| Crystal | Space group | System | Method | Remark | Result |
|---|---|---|---|---|---|
| MgSnSe2 | P63mc, hexagonal | uniaxial [1-100] strain of +1.6% | DD-PBE0 | - | computed E_gap 1.58 eV |
| Cs2SeI4 | I4/mmm, tetragonal | -1.2% equibiaxial strain in (001) | GGA-PBEsol | without LO-TO splitting | highest-frequency Γ mode without LO–TO splitting 153 cm⁻¹ |
| Hf2TiSiO8 | I-4m2 | - | r²SCAN | - | S-wave velocity of the polycrystalline material 3.500 km/s; Debye temperature from elastic constants 520.0 K |
| In4Al2NSb5 | Pm | - | DFT-LDA | - | DOS near E_F (about ±0.4 eV) 0.171 states/eV per atom |